First-principles data

reaction cyclo[C(CH2CH3)CH2CH2CHCH]* → EtCpH* + H* on Mo(110), EtCpH: 1-ethylcyclopentadiene by harmonic transition-state theory on optB88-vdW//rev-vdW-DF2 (remark: the same calculation in rev-vdW-DF2 missed its lab check on barriers) -> log10 of the forward rate constant in s⁻¹ (200 °C) 11.8, log10 of the forward rate constant in s⁻¹ (300 °C) 12.0, log10 of the forward rate constant in s⁻¹ (400 °C) 12.2, log10 of the backward rate constant in s⁻¹ (300 °C, per site at unit coverages) 6.7
Si in Fd-3m, cubic, Si recoil, bonded to 4 Si, 144-atom cell at 0 K, kicked along [0.78 0.26 1], 25° from pointing at a bonded neighbour, on a line that passes 0.9 Å from the Si atom 3.7 Å ahead by r²SCAN molecular dynamics -> farthest excursion of the struck atom (after a recoil of 6.91 eV) 1.09 Å, farthest excursion of the struck atom (after a recoil of 8.29 eV) 1.36 Å, farthest excursion of the struck atom (after a recoil of 9.95 eV) 1.83 Å, farthest excursion of the struck atom (after a recoil of 11.9 eV) 2.26 Å, farthest excursion of the struck atom (after a recoil of 14.3 eV) 2.59 Å, farthest excursion of the struck atom (after a recoil of 17.2 eV) 2.84 Å
a free-standing (011) film of 8 cation layers cut from polar orthorhombic (Pca21) Hf0.5Zr0.5O2, polar axis c, Hf and Zr in alternate planes, with 3 H2O taken up on each face per 37 Å² cell by r²SCAN+rVV10 (remark: not checked against measurements) -> effective coordination number in cation layer 7 (counted from the polarization's positive face) 6.6, effective coordination number in cation layer 8 (counted from the polarization's positive face) 6.3
GeOI + I channel of gas-phase GeOI2 dissociation by B2GP-PLYP-D3(BJ)//ωB97X-D3(BJ) (remark: not checked against measurements) -> bond dissociation energy at 0 K 2.25 eV